Computed values

Formula & Symmetry & System & Method & Remark & Specific surface energy [J/m²] \\
\hline
Ba2Mg6In & C2/m & (100) surface, 5.3 Å film & r²SCAN & - & 0.5 \\
MgCu2Zn4 & R-3m & (0001) surface, 18.5 Å film & SevenNet-0 (machine-learned potential) & - & 1.0 \\
Ti$_{6}$N$_{2}$O(10-10) surface & P-31m & 17.8 Å film & WC & doubtful: it includes the strain energy of another functional's geometry & 3.0 \\
Ag4Al & I4/m & (110) surface, 13.5 Å film & EAM (force field) & - & 1.1 \\
Ga$_{2}$Mg(0001) surface & P6$_{3}$/mmc & 3.4 Å film & r2SCAN+SOC & - & 1.5 \\
HfTiSi & P4/nmm & (100) surface, 11.2 Å film & AM05 & doubtful: it includes the strain energy of another functional's geometry & 2.6 \\
Y$_{3}$Si(010) surface & Pnma & 4.5 Å film & r2SCAN+SOC & doubtful: it includes the strain energy of another functional's geometry & 1.2 \\
ZnIrLa(11-20) surface & P-6m2 & 8.6 Å film & HSE & doubtful: it includes the strain energy of another functional's geometry & 0.9 \\
ordered Mg$_{0.5}$Cd$_{0.5}$S(010) surface & Cm & 4.1 Å film & GGA-PBEsol & - & 0.5 \\
Nb2WSi2 & P4/mbm & (100) surface, 6.6 Å film & DFT-LDA & doubtful: it includes the strain energy of another functional's geometry & 2.8 \\
CoAg2Al2 & R3m & (11-20) surface, 7.0 Å film & r²SCAN & - & 1.1 \\
Mg$_{2}$RaS$_{3}$(010) surface & Immm & 7.8 Å film & r2SCAN+D4 & - & 0.6 \\
AlInPSb(010) surface & Cc & 17.0 Å film & SCAN & doubtful: it includes the strain energy of another functional's geometry & 0.7 \\
AgBaF$_{5}$(100) surface & P-1 & 8.3 Å film & HSE & - & 0.3 \\
IrNaS$_{2}$(10-10) surface & P-3m1 & 15.7 Å film & HSEsol & doubtful: it includes the strain energy of another functional's geometry & 1.0 \\
MgZrRh & P4/nmm & (100) surface, 6.5 Å film & HSE & doubtful: it includes the strain energy of another functional's geometry & 1.6 \\